compound; space group; case; method; remark; result; lab value
TiZrSSe3; P3m1; on the lattice of TiMoSSe3; r2SCAN+D3(BJ); -; density of states within about 0.2 eV of the Fermi energy 0.199 states/eV per atom; -
TaAuCu; No. 187; -; PBEsol; -; "density of states within about 0.2 eV of the Fermi energy 0.319 states/eV per atom; avg. Fermi velocity v_F 6.099 10⁵ m/s; arithmetic mean of the Voigt and Reuss shear moduli 81.80 GPa; E_Hill 217.0 GPa; elastic stiffness coefficient c11 347.4 GPa; elastic stiffness coefficient c12 155.2 GPa"; -
B2 CoFe; -; -; HSE06; -; "density of states within about 0.2 eV of the Fermi energy 0.140 states/eV per atom; spin polarization near the Fermi level 76.72 %; highest spin moment of any atom 3.342 Bohr magnetons"; ordered moment = 3 μB (CuZn type, for Fe, ordered state)
VGa; No. 63; under biaxial strain of -1.5% in the (001) plane; LDA; -; "density of states within about 0.2 eV of the Fermi energy 0.516 states/eV per atom; avg. Fermi velocity v_F 2.891 10⁵ m/s; elastic strain energy 4.845 meV per atom; average in-plane stress (σ_xx + σ_yy)/2 (tensile > 0) -4.113 GPa"; -
Hf3NbN4; No. 139; -; optB88-vdW; -; density of states within about 0.2 eV of the Fermi energy 0.381 states/eV per atom; -
CaZr2Ir2; No. 139; -; rev-vdW-DF2; -; density of states within about 0.2 eV of the Fermi energy 0.720 states/eV per atom; -
VCr2; No. 227; -; LDA; -; density of states within about 0.2 eV of the Fermi energy 1.337 states/eV per atom; -
rock-salt ScSe; Fm-3m; +1.5% biaxial strain in the (110) plane; MS2; -; "density of states within about 0.2 eV of the Fermi energy 0.593 states/eV per atom; avg. Fermi velocity v_F 6.706 10⁵ m/s; elastic strain energy 3.543 meV per atom; average in-plane stress (σ_xx + σ_yy)/2 (tensile > 0) 2.131 GPa"; -
CoPtSe4; No. 10; uniaxially strained by +3% along [010], zero transverse strain; PBEsol; -; density of states within about 0.2 eV of the Fermi energy 0.342 states/eV per atom; -
ScW5; No. 65; -; HSE06; -; "density of states within about 0.2 eV of the Fermi energy 0.519 states/eV per atom; arithmetic mean of the Voigt and Reuss shear moduli 79.63 GPa; E_Hill 216.2 GPa; polycrystalline Poisson's ratio ν (Hill average) 0.358; isotropic aggregate V_P 4.689 km s⁻¹; transverse elastic wave velocity in the polycrystal 2.207 km s⁻¹"; -
SrRhGe3; No. 107; at p = 5 GPa; vdW-DF-cx; -; density of states within about 0.2 eV of the Fermi energy 0.338 states/eV per atom; -
Pd5AlGe; P4/mmm; -; r²SCAN; -; density of states within about 0.2 eV of the Fermi energy 0.277 states/eV per atom; -
YRhIn2; No. 63; under biaxial strain of -0.8% in the (100) plane; HSE06; -; "density of states within about 0.2 eV of the Fermi energy 0.442 states/eV per atom; elastic strain energy 0.736 meV per atom; average in-plane stress (σ_xx + σ_yy)/2 (tensile > 0) -0.554 GPa"; -
Y4MgZn; No. 123; -; r²SCAN; -; density of states within about 0.2 eV of the Fermi energy 1.242 states/eV per atom; -
NbVB8; C2/m; at 12 GPa; HSE06; -; density of states within about 0.2 eV of the Fermi energy 0.235 states/eV per atom; -
LaZrBi; No. 129; -; PBEsol; -; "density of states within about 0.2 eV of the Fermi energy 1.021 states/eV per atom; arithmetic mean of the Voigt and Reuss shear moduli 27.40 GPa; E_Hill 73.14 GPa; elastic stiffness coefficient c11 94.03 GPa; elastic stiffness coefficient c12 70.48 GPa; elastic stiffness coefficient c13 52.48 GPa"; -
YScCSe; No. 186; -; PBEsol; -; "density of states within about 0.2 eV of the Fermi energy 0.089 states/eV per atom; arithmetic mean of the Voigt and Reuss shear moduli 75.90 GPa; E_Hill 186.2 GPa; elastic stiffness coefficient c11 203.3 GPa; elastic stiffness coefficient c12 68.16 GPa; elastic stiffness coefficient c13 61.76 GPa"; -
La2RhSe; No. 166; -; LDA; -; "density of states within about 0.2 eV of the Fermi energy 0.545 states/eV per atom; avg. Fermi velocity v_F 4.556 10⁵ m/s"; -
InSn; No. 123; -; PBEsol; -; "density of states within about 0.2 eV of the Fermi energy 0.554 states/eV per atom; direction-averaged Drude plasma frequency 9.896 eV; Drude ħω_p (ab-plane component) 10.28 eV; Drude ħω_p (c-axis component) 9.089 eV; ⟨ρλ⟩ (orientational average) 7.266 10⁻¹⁶ Ω m²; ab-plane ρ × λ 6.865 10⁻¹⁶ Ω m²"; -
MgScTiCSn; Pmmm; -; HSE03; -; "density of states within about 0.2 eV of the Fermi energy 0.447 states/eV per atom; arithmetic mean of the Voigt and Reuss shear moduli 86.57 GPa; E_Hill 206.7 GPa; polycrystalline Poisson's ratio ν (Hill average) 0.194; isotropic aggregate V_P 6.807 km s⁻¹; transverse elastic wave velocity in the polycrystal 4.194 km s⁻¹"; -
IrRhIn2; No. 123; -; r2SCAN+rVV10+SOC; -; "density of states within about 0.2 eV of the Fermi energy 0.410 states/eV per atom; avg. Fermi velocity v_F 4.844 10⁵ m/s"; -
Ti3RuAg4; P4/mmm; on the lattice of Ti3RuPd4; OFR2; -; "density of states within about 0.2 eV of the Fermi energy 0.672 states/eV per atom; spin polarization near the Fermi level 0.68 %; highest spin moment of any atom 0.572 Bohr magnetons"; -
TiCoCuAl; Pmm2; -; SOGGA; -; "density of states within about 0.2 eV of the Fermi energy 0.738 states/eV per atom; avg. Fermi velocity v_F 3.180 10⁵ m/s"; -
SrAu2Si2; No. 139; -; LDA; -; density of states within about 0.2 eV of the Fermi energy 0.312 states/eV per atom; -
Mg2La3In; No. 123; -; PBEsol; doubtful: the average over energy may be far from the value at the Fermi level itself, and can even change the other way; density of states within about 0.2 eV of the Fermi energy 1.175 states/eV per atom; -
CaAuMgSi2; I-4m2; -; rev-vdW-DF2; -; "density of states within about 0.2 eV of the Fermi energy 0.216 states/eV per atom; arithmetic mean of the Voigt and Reuss shear moduli 46.18 GPa; E_Hill 115.2 GPa; elastic stiffness coefficient c11 130.2 GPa; elastic stiffness coefficient c12 40.86 GPa; elastic stiffness coefficient c13 46.79 GPa"; -
Ga2AlAsBi2; No. 156; -; PBEsol; -; "density of states within about 0.2 eV of the Fermi energy 0.104 states/eV per atom; arithmetic mean of the Voigt and Reuss shear moduli 23.41 GPa; E_Hill 60.38 GPa; elastic stiffness coefficient c11 80.68 GPa; elastic stiffness coefficient c12 34.05 GPa; elastic stiffness coefficient c13 27.23 GPa"; -
MnP-type nickel germanide; -; under biaxial strain of -2% in the (001) plane; PBEsol; -; "density of states within about 0.2 eV of the Fermi energy 0.336 states/eV per atom; average in-plane stress (σ_xx + σ_yy)/2 (tensile > 0) -4.553 GPa"; -
ZrTiPbN2; No. 63; -; LDA; -; density of states within about 0.2 eV of the Fermi energy 0.335 states/eV per atom; -
strontium diazenide (SrN2); No. 139; -; vdW-DF-C09; -; "density of states within about 0.2 eV of the Fermi energy 0.511 states/eV per atom; avg. Fermi velocity v_F 5.173 10⁵ m/s; direction-averaged Drude plasma frequency 5.145 eV; Drude ħω_p (ab-plane component) 4.300 eV; Drude ħω_p (c-axis component) 6.514 eV; ⟨ρλ⟩ (orientational average) 10.67 10⁻¹⁶ Ω m²"; -
AlB2-type vanadium diboride; -; +3% [0001] uniaxial strain; rSCAN; -; "density of states within about 0.2 eV of the Fermi energy 0.428 states/eV per atom; avg. Fermi velocity v_F 4.816 10⁵ m/s"; -
AlB2-type zirconium diboride; No. 191; -; PBEsol; -; density of states within about 0.2 eV of the Fermi energy 0.105 states/eV per atom; -